First-principles data

Compound & Case & Method & Remark & Δns in the atomic sphere relative to the same atom without the defect \\
\hline
amorphous InGaZnO₄ with a low mass density of 5.53 g cm⁻³ & Ga atom (with a share of the trapped electrons; neighbours O at 1.96, 1.97 and 1.97 Å; nearest metal Zn at 2.66 Å; 1.22 Å from the defect) at an O vacancy (charge 0; the missing O was bonded to 2 Ga and 2 Zn; nearest metals Ga at 1.2 Å, Zn at 1.8 Å, Zn at 1.9 Å, Ga at 2.6 Å and Ga at 2.9 Å) & r²SCAN & a learned potential made the glass & 0.15 \\